With GGA-PBEsol, we obtain for Cu$_{2}$HgIn$_{2}$Se$_{5}$ (Cm, No. 8) an isotropic shear modulus μ (Hill approximation) of 20.44 GPa, a Young's modulus E in the Hill approximation of 55.07 GPa, a Poisson's ratio (Voigt–Reuss–Hill average) of 0.347, an aggregate compressional wave velocity V$_{P}$ of 3.716 km/s, a v$_{t}$ (polycrystal) of 1.796 km/s and a Debye temperature from elastic constants of 205.7 K.

Calculations on Ta4GaGeC2 (P-6m2) with MACE-MPA-0 (machine-learned potential) yield an isotropic shear modulus μ (Hill approximation) of 109.0 GPa, a Young's modulus E in the Hill approximation of 278.9 GPa, an elastic constant C$_{11}$ of 351.9 GPa, an elastic constant C$_{12}$ of 141.0 GPa, an elastic constant C$_{13}$ of 155.6 GPa and an elastic constant C$_{33}$ of 291.3 GPa.

Calculations on Mg$_{2}$ZnHgTe$_{4}$ (Aem2, No. 39) with PET-MAD-S 1.6 (machine-learned potential) yield an isotropic shear modulus μ (Hill approximation) of 15.36 GPa, a Young's modulus E in the Hill approximation of 40.69 GPa, a frequency of the highest optical mode at Γ in the computed cell of 276.7 cm-1, a ΔE vs. Pm order of 0.294 meV per atom, a Poisson's ratio (Voigt–Reuss–Hill average) of 0.325 and an aggregate compressional wave velocity V$_{P}$ of 3.363 km/s.

With GGA-PBEsol, we obtain for Cd3STe2 (Imm2) an isotropic shear modulus μ (Hill approximation) of 15.01 GPa, a Young's modulus E in the Hill approximation of 40.69 GPa, a Poisson's ratio (Voigt–Reuss–Hill average) of 0.355, an aggregate compressional wave velocity V$_{P}$ of 3.451 km/s and a v$_{t}$ (polycrystal) of 1.635 km/s.

With PET-OMat-S (machine-learned potential), we obtain for ZnCu2Ag (P4/mmm) an isotropic shear modulus μ (Hill approximation) of 35.81 GPa, a Young's modulus E in the Hill approximation of 97.29 GPa, an elastic constant C$_{11}$ of 141.7 GPa, an elastic constant C$_{12}$ of 96.65 GPa, an elastic constant C$_{13}$ of 105.0 GPa and an elastic constant C$_{33}$ of 134.5 GPa.

With SevenNet-0 (machine-learned potential), we obtain for SrNb$_{2}$O$_{6}$ (P$\bar{3}$1m, No. 162) an isotropic shear modulus μ (Hill approximation) of 34.50 GPa, a Young's modulus E in the Hill approximation of 91.25 GPa, an elastic constant C$_{11}$ of 182.8 GPa, an elastic constant C$_{12}$ of 99.77 GPa, an elastic constant C$_{13}$ of 52.18 GPa and an elastic constant C$_{33}$ of 84.91 GPa.

Calculations on PbFBr (P4/nmm, No. 129) with rVV10 yield an isotropic shear modulus μ (Hill approximation) of 17.80 GPa, a Young's modulus E in the Hill approximation of 47.49 GPa, an E − E(Cmcm) of -79.57 meV per atom and a Poisson's ratio (Voigt–Reuss–Hill average) of 0.334.

Calculations on InGeP (P3m1, No. 156) with PET-OMAD-S (machine-learned potential) yield an isotropic shear modulus μ (Hill approximation) of 23.91 GPa, a Young's modulus E in the Hill approximation of 62.08 GPa, an E − E(P63mc) of -28.22 meV per atom, a Poisson's ratio (Voigt–Reuss–Hill average) of 0.298, an aggregate compressional wave velocity V$_{P}$ of 3.785 km/s and a v$_{t}$ (polycrystal) of 2.030 km/s.

Calculations on Fe3Co3Pt2Ni2 (P4mm) with EAM (force field) (remark: doubtful: it relaxed to a cell whose proportions differ from the given one's by over 8%) yield an isotropic shear modulus μ (Hill approximation) of 57.93 GPa, a Young's modulus E in the Hill approximation of 158.4 GPa, an elastic constant C$_{11}$ of 236.5 GPa, an elastic constant C$_{12}$ of 188.3 GPa, an elastic constant C$_{13}$ of 186.8 GPa and an elastic constant C$_{33}$ of 208.1 GPa.

With PET-OMat-S (machine-learned potential), we obtain for Ag$_{2}$In$_{3}$Bi (Fmm2, No. 42) an isotropic shear modulus μ (Hill approximation) of 10.25 GPa, a Young's modulus E in the Hill approximation of 28.48 GPa, a Poisson's ratio (Voigt–Reuss–Hill average) of 0.390, an aggregate compressional wave velocity V$_{P}$ of 2.573 km/s, a v$_{t}$ (polycrystal) of 1.094 km/s and a Debye temperature from elastic constants of 126.1 K.

Calculations on BaPb3S4 (Cmmm) with PET-OMat-S (machine-learned potential) yield an isotropic shear modulus μ (Hill approximation) of 25.69 GPa, a Young's modulus E in the Hill approximation of 65.94 GPa, a Poisson's ratio (Voigt–Reuss–Hill average) of 0.283, an aggregate compressional wave velocity V$_{P}$ of 3.641 km/s, a v$_{t}$ (polycrystal) of 2.002 km/s and a Debye temperature from elastic constants of 216.9 K.

With SevenNet-l3i5 (machine-learned potential), we obtain for Co$_{3}$Ni$_{5}$Ge$_{4}$ (P3m1, No. 156) an isotropic shear modulus μ (Hill approximation) of 30.72 GPa, a Young's modulus E in the Hill approximation of 87.19 GPa, an elastic constant C$_{11}$ of 248.5 GPa, an elastic constant C$_{12}$ of 206.0 GPa, an elastic constant C$_{13}$ of 115.1 GPa and an elastic constant C$_{33}$ of 262.0 GPa.

Calculations on PtCo$_{4}$Pd (P3m1, No. 156) with PET-OMat-S (machine-learned potential) yield an isotropic shear modulus μ (Hill approximation) of 78.67 GPa, a Young's modulus E in the Hill approximation of 208.1 GPa, an elastic constant C$_{11}$ of 338.4 GPa, an elastic constant C$_{12}$ of 151.1 GPa, an elastic constant C$_{13}$ of 116.4 GPa and an elastic constant C$_{33}$ of 321.7 GPa.

Calculations on BaPbHgO$_{2}$Br$_{2}$ (Cm, No. 8) with GGA-PBEsol yield an isotropic shear modulus μ (Hill approximation) of 14.70 GPa, a Young's modulus E in the Hill approximation of 38.68 GPa, a Poisson's ratio (Voigt–Reuss–Hill average) of 0.316, an aggregate compressional wave velocity V$_{P}$ of 2.753 km/s and a v$_{t}$ (polycrystal) of 1.428 km/s.

With PET-MAD-S 1.6 (machine-learned potential), we obtain for Ca$_{4}$ZnPb$_{2}$ (R$\bar{3}$m, No. 166) (in the Ca$_{4}$HgPb$_{2}$ lattice) an isotropic shear modulus μ (Hill approximation) of 22.97 GPa, a Young's modulus E in the Hill approximation of 54.30 GPa, an elastic constant C$_{11}$ of 59.35 GPa, an elastic constant C$_{12}$ of 13.28 GPa, an elastic constant C$_{13}$ of 12.57 GPa and an elastic constant C$_{33}$ of 60.58 GPa.

With SevenNet-l3i5+D3(BJ) (machine-learned potential), we obtain for Nb3TeBr7 (P3m1) an isotropic shear modulus μ (Hill approximation) of 12.79 GPa, a Young's modulus E in the Hill approximation of 32.80 GPa, an elastic constant C$_{11}$ of 76.61 GPa, an elastic constant C$_{12}$ of 22.29 GPa, an elastic constant C$_{13}$ of 6.56 GPa and an elastic constant C$_{33}$ of 30.40 GPa.

With CHGNet 0.3.0 (machine-learned potential), we obtain for KYS$_{2}$ (R$\bar{3}$m, No. 166) (in the KLaS$_{2}$ lattice) an isotropic shear modulus μ (Hill approximation) of 9.21 GPa, a Young's modulus E in the Hill approximation of 23.60 GPa, an elastic constant C$_{11}$ of 40.69 GPa, an elastic constant C$_{12}$ of 14.56 GPa, an elastic constant C$_{13}$ of 8.39 GPa and an elastic constant C$_{33}$ of 24.59 GPa.

Calculations on AgHF$_{2}$ (P6$_{3}$/mmc, No. 194) with GGA-PBEsol yield an isotropic shear modulus μ (Hill approximation) of 3.66 GPa, a Young's modulus E in the Hill approximation of 10.69 GPa, an elastic constant C$_{11}$ of 46.63 GPa, an elastic constant C$_{12}$ of 40.68 GPa and an elastic constant C$_{13}$ of 46.49 GPa.

With SevenNet-l3i5 (machine-learned potential), we obtain for Zr2Fe3Ni (R-3m) (remark: not the ground state) an isotropic shear modulus μ (Hill approximation) of 59.83 GPa, a Young's modulus E in the Hill approximation of 156.2 GPa, an elastic constant C$_{11}$ of 224.0 GPa, an elastic constant C$_{12}$ of 99.68 GPa, an elastic constant C$_{13}$ of 85.11 GPa and an elastic constant C$_{33}$ of 217.6 GPa.

Calculations on HfAu$_{5}$Zn$_{4}$ (P4/mmm, No. 123) with MACE-MPA-0 (machine-learned potential) yield an isotropic shear modulus μ (Hill approximation) of 25.87 GPa, a Young's modulus E in the Hill approximation of 72.35 GPa, an elastic constant C$_{11}$ of 130.7 GPa, an elastic constant C$_{12}$ of 114.2 GPa, an elastic constant C$_{13}$ of 110.2 GPa and an elastic constant C$_{33}$ of 136.5 GPa.

Calculations on BeO$_{2}$ (Pa$\bar{3}$, No. 205) with MACE-MPA-0 (machine-learned potential) yield an isotropic shear modulus μ (Hill approximation) of 52.36 GPa, a Young's modulus E in the Hill approximation of 143.8 GPa, an elastic constant C$_{11}$ of 207.3 GPa, an elastic constant C$_{12}$ of 179.6 GPa, an elastic constant C$_{44}$ of 116.4 GPa and a Poisson's ratio (Voigt–Reuss–Hill average) of 0.373.

With SevenNet-l3i5 (machine-learned potential), we obtain for Sr$_{2}$IrO$_{4}$ (I4/mmm, No. 139) an isotropic shear modulus μ (Hill approximation) of 56.22 GPa, a Young's modulus E in the Hill approximation of 147.6 GPa, an elastic constant C$_{11}$ of 251.1 GPa, an elastic constant C$_{12}$ of 75.45 GPa, an elastic constant C$_{13}$ of 72.95 GPa and an elastic constant C$_{33}$ of 236.3 GPa.

Calculations on PbMg$_{2}$SeTe$_{2}$ (P3m1, No. 156) with SevenNet-0 (machine-learned potential) yield an isotropic shear modulus μ (Hill approximation) of 8.57 GPa, a Young's modulus E in the Hill approximation of 23.66 GPa, an elastic constant C$_{11}$ of 47.80 GPa, an elastic constant C$_{12}$ of 24.51 GPa, an elastic constant C$_{13}$ of 23.67 GPa and an elastic constant C$_{33}$ of 56.16 GPa.

With PET-OMAD-S (machine-learned potential), we obtain for Nb$_{6}$Mo (R$\bar{3}$, No. 148) an isotropic shear modulus μ (Hill approximation) of 30.14 GPa, a Young's modulus E in the Hill approximation of 85.07 GPa, an elastic constant C$_{11}$ of 199.7 GPa, an elastic constant C$_{12}$ of 136.1 GPa, an elastic constant C$_{13}$ of 147.0 GPa and an elastic constant C$_{33}$ of 182.0 GPa.